Simulation summary

Task: estimate the HSE03 result for RbLiZnF6 in No. 149 (remark: without LO-TO splitting).
Answer: highest zone-center phonon 471 cm⁻¹

Q: What does PET-OMAD-S (machine-learned potential) give for LiSr2NSe in No. 123?
A: The shear modulus (Hill average) is 45.27 GPa, the Young's modulus (Hill average) is 107.2 GPa, the elastic constant C11 is 134.3 GPa, the elastic constant C12 is 27.26 GPa, the elastic constant C13 is 5.59 GPa and the elastic constant C33 is 163.7 GPa.

Q: What does DFT (LDA) give for orthorhombic SiS2 (uniaxial strain ε = +3% along [100])?
A: The theoretical smallest direct gap is 3.091 eV.

Task: estimate the MACE-MPA-0 (machine-learned potential) result for InSbO2 in No. 166 (remark: without LO-TO splitting).
Answer: highest zone-center phonon 475 cm⁻¹

Task: estimate the DFT (PBEsol) result for Sc2InGaN4 in No. 156 (uniaxial strain ε = +1.6% along [0001]).
Answer: volume 13.8 Å³ per atom

Q: What does hybrid DFT (HSE06) give for Pd2RhAl in P4/mmm?
A: The elastic constant C13 is 168.4 GPa, the elastic constant C33 is 257.0 GPa, the elastic constant C44 is 91.07 GPa, the Poisson's ratio (Hill average) is 0.354, the longitudinal speed of sound in a polycrystal is 5.304 km/s and the transverse speed of sound in a polycrystal is 2.521 km/s.

Q: What does hybrid DFT (HSE06) give for ordered Sn0.25Si0.25Ge0.5 in No. 160 (-1.5% (0001) biaxial strain) (remark: doubtful)?
A: The theoretical band gap is 0.32 eV.

Q: What does hybrid DFT (HSE06) give for GaAl4BAs6 in No. 8?
A: The theoretical band gap is 1.33 eV.

Task: estimate the DFT (PBEsol) result for Y6BiO12 in R-3 (-2.4% uniaxial strain along [0001], other dimensions held).
Answer: lowest optical phonon at the zone centre (negative if imaginary) 128.9 cm⁻¹

Q: What does TM give for Ag2TeF6 in No. 148?
A: The electron effective mass is 1.57 electron masses.

Task: estimate the MACE-MPA-0 (machine-learned potential) result for IrCoZnGa in No. 216.
Answer: volume 13.2 Å³ per atom

Q: What does TM give for InSiCN in P3m1?
A: The hole mass (harmonic mean over directions) is 0.534 m_e.